First-principles data

Compound; Symmetry; System; Method; Theoretical band gap [eV]; experimental value
Ti4O5; I4/m; under uniaxial strain of +2% in the [001] direction; HSE06 hybrid DFT; 0.00; -
SrCa3Ru2Ga2; Cm; +1.12% [010]/[100] shear strain; HSE06 hybrid DFT; 0.00; -
Cd4Te3S; Amm2; -; M08-SO; 2.67; -
C10H9BrClNO2; P21; -; r²SCANh; 4.92; -
Cd2HfTiO6; R3; under uniaxial strain of +3% in the [0001] direction; HSE06 hybrid DFT; 4.47; -
CdHg7S6Se2; P3m1; -; DFT-LDA; 0.00; -
ZrNi4Sb; F-43m; (001)-plane biaxial strain: +2.4%; HSE03; 0.00; -
Ir2SnPb7; Cm; -; DFT-LDA; 0.00; -
Al3PAs2; P-3m1; -; HSEsol; 0.00; -
Cu2ZnSiSSe3; Cm; Cm configuration, 67% heteroatomic pairs; B3LYP; 2.12; -
Co2PtPd; P4/mmm; +1% uniaxial strain along [001], other dimensions held; HSE06 hybrid DFT; 0.00; -
BiSBr; P3m1; -; r²SCAN+D3(BJ); 1.96; BiSBr (Pnma): optical gap 1.96 eV (optical absorption)